LiBiF₆ (R-3), Bi-site Sn (Sn_Bi), 1 in 4 by GGA-PBEsol → net μ_spin per cell 1 Bohr magnetons, maximum spin magnetic moment on a single atom 0.148 Bohr magnetons
GeSiO₄ (Cmmm), Ge-site Ta (Ta_Ge), 1 in 4 by AM05 → net μ_spin per cell 0.969 Bohr magnetons, maximum spin magnetic moment on a single atom 0.632 Bohr magnetons
ScInN₂ (Pmmn), neutral vacancy on the In sublattice (V_In), 32-atom cell by GGA-PBE (remark: doubtful: the moment doesn't fit the electron count, so bands are partly filled on this k-mesh) → net μ_spin per cell 1.929 Bohr magnetons, maximum spin magnetic moment on a single atom 0.152 Bohr magnetons
Sc₂InGaO₆ (R3), Ga-site Zn (Zn_Ga), 1 in 4 by GGA-PBEsol → net μ_spin per cell 1 Bohr magnetons, maximum spin magnetic moment on a single atom 0.109 Bohr magnetons
S (P3₂21), substitutional Sb dopant (Sb_S), 1 in 27 by RPBE+D3 → net μ_spin per cell 1 Bohr magnetons, maximum spin magnetic moment on a single atom 0.315 Bohr magnetons
BN (I-4m2), neutral vacancy on the N sublattice (V_N), under -2% of biaxial strain in the (001) plane, 32-atom cell by DFT-LDA → net μ_spin per cell 0.968 Bohr magnetons, maximum spin magnetic moment on a single atom 0.109 Bohr magnetons
ScInSi₂O₇ (C2), In-site Pb (Pb_In), 1 in 4 by r²SCAN → net μ_spin per cell 1 Bohr magnetons, maximum spin magnetic moment on a single atom 0.159 Bohr magnetons
SnSi₅N₈ (Pm), N-site O (O_N) (site 4 of 8), 6.25% O by r²SCAN → net μ_spin per cell 0.999 Bohr magnetons, maximum spin magnetic moment on a single atom 0.271 Bohr magnetons
RbNiCl3 (P63/mmc), neutral Rb vacancy, 30-atom cell by r²SCAN → net μ_spin per cell 11 Bohr magnetons, maximum spin magnetic moment on a single atom 1.477 Bohr magnetons
CsAs₄F₁₃ (I-4), F-site O (O_F) (site 2 of 4), 1 in 26 by GGA-PBEsol → net μ_spin per cell 1 Bohr magnetons, maximum spin magnetic moment on a single atom 0.153 Bohr magnetons
Ge2SiN4 (I-42d), neutral Si vacancy, 28-atom cell by vdW-DF-C09 → net μ_spin per cell 4 Bohr magnetons, maximum spin magnetic moment on a single atom 0.616 Bohr magnetons
InGaPAs (P3m1), Ga-site Ge (Ge_Ga) (next to 4 As), 1 in 9 by GGA-PBE (remark: doubtful) → net μ_spin per cell 0.079 Bohr magnetons, maximum spin magnetic moment on a single atom 0.012 Bohr magnetons
LuScO₂Br₂ (P4mm), Br-site Se (Se_Br) (8-fold site), 1 in 8 by PBE+D3(BJ) (remark: doubtful) → net μ_spin per cell 0.998 Bohr magnetons, maximum spin magnetic moment on a single atom 0.484 Bohr magnetons
WMoS₂Se₂ (P3m1), S-site Cl (Cl_S) (next to 3 Mo), under -1.5% of biaxial strain in the (0001) plane, 1 in 8 by PBE+D3(BJ) (remark: doubtful) → net μ_spin per cell 0.103 Bohr magnetons, maximum spin magnetic moment on a single atom 0.023 Bohr magnetons
HfTiS4 (P-3m1), As substituting for S (next to 3 Ti), 1 in 16 by HSE (remark: doubtful) → net μ_spin per cell 0.003 Bohr magnetons, maximum spin magnetic moment on a single atom 0.006 Bohr magnetons
Hf₂ZrSn₃N₈ (P1), neutral vacancy on the Sn sublattice (V_Sn) (site 3 of 3), 28-atom cell by GGA-PBEsol (remark: doubtful) → net μ_spin per cell 4 Bohr magnetons
AlGaN2 (P-4m2), neutral Al vacancy, 32-atom cell by GGA-PBE (remark: doubtful: the cell, or its vacuum, may be too small for this result) → net μ_spin per cell 1 Bohr magnetons, maximum spin magnetic moment on a single atom 0.317 Bohr magnetons
Si2N2O (Cmc21), Sb substituting for Si, 1 in 12 by GGA-PBE → net μ_spin per cell 0.999 Bohr magnetons, maximum spin magnetic moment on a single atom 0.212 Bohr magnetons
HfGeTi₂O₈ (P3), O-site N (N_O) (next to 1 Hf and 1 Ti), 12.5% N by HSE → net μ_spin per cell 1 Bohr magnetons, maximum spin magnetic moment on a single atom 0.609 Bohr magnetons
4H-ZnS, Zn-site In (In_Zn) (site 2 of 2), 25% In by GGA-PBEsol (remark: doubtful: the moment doesn't fit the electron count, so bands are partly filled on this k-mesh) → net μ_spin per cell 0.631 Bohr magnetons, maximum spin magnetic moment on a single atom 0.111 Bohr magnetons
RbNaH₂O₂ (Pm), O-site F (F_O) (5-fold site), under +1% of biaxial strain in the (001) plane (on the ordered crystal's own axes), 25% F by r²SCAN+rVV10 (remark: doubtful) → net μ_spin per cell 0.000 Bohr magnetons, maximum spin magnetic moment on a single atom 0.000 Bohr magnetons
InGaZnO4 (R3m), Pb substituting for Ga, 1 in 4 by PBE+D3 (remark: doubtful) → net μ_spin per cell 0.001 Bohr magnetons, maximum spin magnetic moment on a single atom 0.000 Bohr magnetons
RbVCl₃ (P6₃/mmc), Cl-site S (S_Cl), 8.33% S by GGA-PBE → net μ_spin per cell 11 Bohr magnetons, maximum spin magnetic moment on a single atom 2.510 Bohr magnetons
Cs₂Cu₂TiSe₄ (P4₂/mcm), Cu-site Pt (Pt_Cu), 1 in 8 by GGA-PBEsol (remark: doubtful: the moment doesn't fit the electron count, so bands are partly filled on this k-mesh) → net μ_spin per cell 0.781 Bohr magnetons, maximum spin magnetic moment on a single atom 0.261 Bohr magnetons
In₂GaAlSb₄ (Pm), neutral vacancy on the Sb sublattice (V_Sb) (next to 1 Ga and 3 In), 32-atom cell by GGA-PBE (remark: doubtful) → net μ_spin per cell 0.309 Bohr magnetons, maximum spin magnetic moment on a single atom 0.030 Bohr magnetons
WMoO₆ (P4cc), Mo-site Ta (Ta_Mo), 1 in 4 by r²SCAN (remark: doubtful: the moment doesn't fit the electron count, so bands are partly filled on this k-mesh) → net μ_spin per cell 0.586 Bohr magnetons, maximum spin magnetic moment on a single atom 0.072 Bohr magnetons
wurtzite LiF (P63mc), O substituting for F, 1 in 18 by GGA-PBEsol → net μ_spin per cell 1 Bohr magnetons, maximum spin magnetic moment on a single atom 0.735 Bohr magnetons
ScGaAl2O6 (R3), neutral Al vacancy (site 1 of 2), 40-atom cell by GGA-PBEsol → net μ_spin per cell 2.999 Bohr magnetons, maximum spin magnetic moment on a single atom 0.308 Bohr magnetons
MgAl2SiO6 (P-3m1), neutral Mg-on-Si antisite, 40-atom cell by PBE+D3(BJ) (remark: doubtful: the moment doesn't fit the electron count, so bands are partly filled on this k-mesh) → net μ_spin per cell 1.753 Bohr magnetons, maximum spin magnetic moment on a single atom 0.160 Bohr magnetons
K₂WO₄ (P-1), W-site Ta (Ta_W), 1 in 4 by revTPSS → net μ_spin per cell 1 Bohr magnetons, maximum spin magnetic moment on a single atom 0.474 Bohr magnetons
Li3Bi (P63/mmc), neutral Bi vacancy, 24-atom cell by GGA-PBEsol (remark: doubtful: the moment doesn't fit the electron count, so bands are partly filled on this k-mesh) → net μ_spin per cell 0.776 Bohr magnetons, maximum spin magnetic moment on a single atom 0.006 Bohr magnetons
diamond cubic Si (Fd-3m), N substituting for Si, 1 in 54 by AM05 (remark: doubtful) → net μ_spin per cell 0.230 Bohr magnetons, maximum spin magnetic moment on a single atom 0.022 Bohr magnetons